Calculated properties

compound & space group & theory & atomic volume [Å³/atom] \\
\hline
Hg4 S1 Se1 Te6 Zn4 & Cm & PET-OMat-S (machine-learned potential) & 31.2 \\